{"compound": "a-SiO2 (4.1 OH/nm²)", "system": "bis(cyclopentadienyl)ruthenium adsorbed on a full inhibitor layer of acetic acid (bound by AcOH + OH* → C2H3O2* + H2O; 3.4 per nm²), 1.45 nm² cell", "method": "transition-state theory on optB88-vdW//r2SCAN+rVV10", "remark": "not checked against measurements; one patch of a glass that a learned potential made; the slab has a lower form; with estimated vibrations", "Arrhenius desorption activation energy of the intact molecule at 250 °C [eV]": 0.75, "log10 k_des (k_des in s⁻¹) for desorption of the intact molecule at 150 °C": 7.3, "log10 k_des (k_des in s⁻¹) for desorption of the intact molecule at 250 °C": 9.1, "log10 k_des (k_des in s⁻¹) for desorption of the intact molecule at 350 °C": 10.2}
{"compound": "clean Ru(0001) surface", "system": "RuO4 adsorbed on a full inhibitor layer of iodoethane (bound by EtI → C2H4* + I* + ½ H2; 2.5 per nm²), 1.57 nm² cell", "method": "transition-state theory on r2SCAN+rVV10", "remark": "not checked against measurements; the inhibitors move aside, over an unknown barrier; with estimated vibrations", "Arrhenius desorption activation energy of the intact molecule at 250 °C [eV]": 3.34, "log10 of the prefactor of molecular desorption in s⁻¹ at 250 °C": 17.7, "log10 k_des (k_des in s⁻¹) for desorption of the intact molecule at 150 °C": -22.1, "log10 k_des (k_des in s⁻¹) for desorption of the intact molecule at 250 °C": -14.4, "log10 k_des (k_des in s⁻¹) for desorption of the intact molecule at 350 °C": -9.3}
{"compound": "amorphous Si3N4 with 4.3 NH2 and 4.3 NH per nm²", "system": "tetrakis(dimethylamido)hafnium adsorbed on a full inhibitor layer of dichlorodimethylsilane (bound by SiMe2Cl2 + H* → SiC2H6Cl* + HCl; 2.6 per nm²), less one molecule per cell,, 1.16 nm² cell", "method": "transition-state theory on optB88-vdW//r2SCAN+rVV10", "remark": "not checked against measurements; one patch of a glass that a learned potential made; the slab has a lower form; with estimated vibrations", "Arrhenius desorption activation energy of the intact molecule at 250 °C [eV]": 1.02, "log10 k_des (k_des in s⁻¹) for desorption of the intact molecule at 150 °C": 6.9, "log10 k_des (k_des in s⁻¹) for desorption of the intact molecule at 250 °C": 9.3, "log10 k_des (k_des in s⁻¹) for desorption of the intact molecule at 350 °C": 10.8}
{"compound": "a-Al2O3 (7.2 OH/nm²)", "system": "MoO2Cl2 adsorbed on a full inhibitor layer of butyl(dimethylamino)dimethylsilane (bound by SiMe2(nBu)(NMe2) + H* → SiC6H15* + C2H7N; 2.7 per nm²), less one molecule per cell,, 1.11 nm² cell", "method": "transition-state theory on optB88-vdW//r2SCAN+rVV10", "remark": "not checked against measurements; one patch of a glass that a learned potential made; the reference layer relaxed to a lower form; the slab has a lower form; with estimated vibrations", "Arrhenius desorption activation energy of the intact molecule at 400 °C [eV]": 0.96, "log10 k_des (k_des in s⁻¹) for desorption of the intact molecule at 250 °C": 9.0, "log10 k_des (k_des in s⁻¹) for desorption of the intact molecule at 400 °C": 11.1, "log10 k_des (k_des in s⁻¹) for desorption of the intact molecule at 550 °C": 12.4}
{"compound": "clean W(110) surface", "system": "Si2Cl6 adsorbed on a full inhibitor layer of aniline (bound by aniline → C6H6N* + ½ H2; 2.0 per nm²), less one molecule per cell,, 1.48 nm² cell", "method": "transition-state theory on rev-vdW-DF2//r2SCAN+rVV10", "remark": "not checked against measurements; a better pose may have been missed; with estimated vibrations", "Arrhenius desorption activation energy of the intact molecule at 400 °C [eV]": 0.53, "log10 k_des (k_des in s⁻¹) for desorption of the intact molecule at 250 °C": 11.8, "log10 k_des (k_des in s⁻¹) for desorption of the intact molecule at 400 °C": 12.9}